According to r2SCAN+D3(BJ), RbTaSCl4 [C2] has a mean distance from the Cl site to its first shell of neighbours of 2.366 Å. At the HSE06+D3(BJ) level, Sn5PbAs6 [Cm] (on the lattice of Sn5GeAs6) shows a calculated smallest direct gap of 0.498 eV. At the HISS level, CsRb3H4Po4 [Imm2] (remark: doubtful) shows a calculated band gap of 0.72 eV. According to PBEsol, Ca2OsO6 [P-3] (on the lattice of Sr2OsO6) (remark: doubtful) has a mean electronic relative permittivity of 7.822 and a long-wavelength refractive index (mean over directions) of 2.797. At the BEEF-vdW level, PbCdSn$_2$Se$_4$ (lead cadmium tin selenide) [P2/m] (under biaxial strain of +1.6% in the (001) plane) shows a volume of 28.7 Å³ per atom. At the HSE06 level, BaSrCrTaO$_6$ [F-43m] (pressure: 4 GPa) (remark: not the ground state) shows a lattice constant a of 7.907 Å, a density of 7.442 g/cm³, a mean distance to the nearest neighbour of 2.138 Å, a shortest distance from O to its first shell of neighbours of 1.973 Å, a longest distance from O to its first shell of neighbours of 1.981 Å and a change in volume of -2.097 %. At the HSE06 level, Cd2GeSe4 [I-42m] (+2.4% biaxial strain in the (001) plane, other dimensions held) shows a calculated smallest direct gap of 2.233 eV. According to r2SCAN, WVN (tungsten vanadium nitride) [P2/m] has a mean distance from the V site to its 3 nearest neighbours of 2.036 Å.